Computed values

Within HSEsol, BaKSb in No. 194 is found to have an elastic stiffness constant C33 of 48.95 GPa, an elastic stiffness constant C44 of 17.64 GPa, a polycrystalline Poisson's ratio ν (Hill average) of 0.258, an aggregate compressional wave velocity V_P of 3.228 km s⁻¹, a v_t (polycrystal) of 1.844 km s⁻¹ and a Debye characteristic temperature from elastic data of 182.2 K.
Within r2SCAN, ordered CaSnAs₀.₅P₀.₅ in No. 99 is found to have an elastic stiffness constant C33 of 104.5 GPa, an elastic stiffness constant C44 of 24.55 GPa, a polycrystalline Poisson's ratio ν (Hill average) of 0.250, an aggregate compressional wave velocity V_P of 4.464 km s⁻¹, a v_t (polycrystal) of 2.579 km s⁻¹ and a Debye characteristic temperature from elastic data of 286.1 K.
Within PBEsol, IrGe in No. 194 is found to have an elastic stiffness constant C33 of 440.3 GPa, an elastic stiffness constant C44 of 122.1 GPa, a maximum phonon frequency at Γ (simulation cell) of 220.0 1/cm, a polycrystalline Poisson's ratio ν (Hill average) of 0.347, an aggregate compressional wave velocity V_P of 4.721 km s⁻¹ and a v_t (polycrystal) of 2.288 km s⁻¹.
Within rVV10, SiGeS4 in P-3m1 (1 + 1 superlattice) is found to have an elastic stiffness constant C33 of 36.94 GPa, an elastic stiffness constant C44 of 9.63 GPa and a polycrystalline Poisson's ratio ν (Hill average) of 0.247.
AlB2-type LuB₂ was studied in HSE12s, where its elastic stiffness constant C33 equals 379.5 GPa, its elastic stiffness constant C44 equals 188.3 GPa, its polycrystalline Poisson's ratio ν (Hill average) equals 0.118, its aggregate compressional wave velocity V_P equals 6.711 km s⁻¹, its v_t (polycrystal) equals 4.416 km s⁻¹ and its Debye characteristic temperature from elastic data equals 642.5 K.
1T-PdSe₂ was studied in optB88-vdW, where its elastic stiffness constant C33 equals 53.54 GPa, its elastic stiffness constant C44 equals 13.18 GPa and its polycrystalline Poisson's ratio ν (Hill average) equals 0.325.